ordered Hg0.6Cd0.4S [R-3m, no. 166] was studied in PET-OMat-S (machine-learned potential), where its formation energy per atom equals -0.17 eV atom⁻¹.
Within r2SCAN, LiZn2ScO4 [Aem2, no. 39] is found to have a formation energy per atom of -2.36 eV atom⁻¹.
Within BLYP, ordered Hf2In0.5Ga0.5 [C2/m, no. 12] (remark: doubtful: it includes the strain energy of another functional's geometry) is found to have a formation energy per atom of -0.12 eV atom⁻¹.
Within optB88-vdW, Pt7In [Fm-3m, no. 225] (remark: doubtful: it includes the strain energy of another functional's geometry) is found to have a formation energy per atom of -0.15 eV atom⁻¹.
RbVOBr4 [C2, no. 5] was studied in rev-vdW-DF2, where its formation energy per atom equals -1.58 eV atom⁻¹.
ScBi [Pm-3m, no. 221] was studied in RPA@r2SCAN, where its formation energy per atom equals -0.48 eV atom⁻¹.
Within r2SCAN, Hf2Co3Zn [P-3m1, no. 164] is found to have a formation energy per atom of -0.32 eV atom⁻¹.
Within HSE06, ordered La2S0.5Se2.5 [Immm, no. 71] (remark: doubtful: it includes the strain energy of another functional's geometry) is found to have a formation energy per atom of -2.24 eV atom⁻¹.